Simulation summary

| Crystal | Space group | Case | Method | Result | observed |
|---|---|---|---|---|---|
| Mn8Ir | I4/mmm, tetragonal | (101) face | r2SCAN meta-GGA | surface energy 2.0 J/m² | - |
| Ho4GaS3 | Pm-3m, cubic | gap: HSE06, wavelength: 365, period: 100, width: 30, height: 150 | Meep, on PBEsol | wire-grid extinction ratio at 365 nm 15.2 dB; wire-grid transmittance at 365 nm 65 % | - |
| Cu7Ge | Fm-3m, cubic | - | r²SCAN, from the optical spectrum | plasma energy of the free electrons 6.26 eV | - |
| NaInSe2 | Fd-3m, cubic | - | HSE06 hybrid DFT | calculated least direct gap 2.13 eV | - |
| stannic sulfide (SnS2) | Pa-3, cubic | - | r²SCAN+rVV10 | density 4.85 g/cm³; energy above competing phases 233 meV/atom; cohesive energy 3.49 eV/atom; states at Fermi level 0.04 per eV per atom | SnS2 (P-3m1): density 4.5 g/cm³ (288 to 298 K), cohesive energy 3.49 eV per atom (heats of formation) |
| Zn3Mn9O16 | P-4m2, tetragonal | - | r²SCAN, with HSE06's ε∞ | largest coupling of a longitudinal thickness vibration 0.0 %; largest longitudinal piezoelectric voltage coefficient 4.7 mV m/N; largest harvesting figure e31,f²/ε 0.0 GPa; largest coupling of a shear thickness vibration 0.1 % | - |
| B33 ZrPd | - | (110) face | r²SCAN+rVV10 | surface energy 2.1 J/m² | - |
| Co3Al2B2 | Cmmm | (111) surface | r2SCAN meta-GGA | surface energy 1.8 J/m² | - |
| LiNbO2 | P63/mmc | gap: HSE06, wavelength: 800, thickness: 500 | r2SCAN meta-GGA | calculated Kane energy of the transition across the least direct gap 3.11 eV | - |
| NbMo4 | C2/m, monoclinic | (010) face | r2SCAN meta-GGA | work function 4.5 eV | - |
| Li2MgSi | P-43m, cubic | - | HSE06 hybrid DFT | lattice thermal conductivity along a at 300 K by the Boltzmann equation in HSE06 3.38 W/(m K); lattice thermal conductivity along b at 300 K by the Boltzmann equation in HSE06 3.38 W/(m K); lattice thermal conductivity along c at 300 K by the Boltzmann equation in HSE06 3.38 W/(m K); free path beyond which half of the heat is carried at 300 K by the Boltzmann equation in HSE06 13.4 nm; mean lattice thermal conductivity with one isotope of each element at 300 K by the Boltzmann equation in HSE06 3.41 W/(m K); share of the heat-carrying phonons' scattering that is by four-phonon collisions at 300 K by the Boltzmann equation in HSE06 10.8 % | - |
| Sc(TeO3)F | Pnna, orthorhombic | - | r2SCAN meta-GGA | lattice thermal conductivity along a at 300 K by the Boltzmann equation in r2SCAN 2.51 W/(m K); lattice thermal conductivity along b at 300 K by the Boltzmann equation in r2SCAN 1.94 W/(m K); lattice thermal conductivity along c at 300 K by the Boltzmann equation in r2SCAN 2.89 W/(m K); free path beyond which half of the heat is carried at 300 K by the Boltzmann equation in r2SCAN 7.6 nm; mean lattice thermal conductivity with one isotope of each element at 300 K by the Boltzmann equation in r2SCAN 2.48 W/(m K); share of the heat-carrying phonons' scattering that is by four-phonon collisions at 300 K by the Boltzmann equation in r2SCAN 11.2 % | - |
| TlIn3 | Pm-3m, cubic | - | r2SCAN meta-GGA | energy of formation 0.0 eV per atom | - |
| Zn2GeSe4 | I-42m, tetragonal | - | r2SCAN meta-GGA | electronic permittivity by r2SCAN 6.81 | - |
| tellurium pentoxide (Te2O5) | P21, monoclinic | - | an optimally tuned hybrid (PBE-based) | tuned share of exact exchange at short range 24.4 %; spread of the Wannier function that it's tuned on 0.93 Å² | - |
| La2CoGaO6 | R-3, rhombohedral | - | HSE06 hybrid DFT | calculated band gap 3.7 eV | - |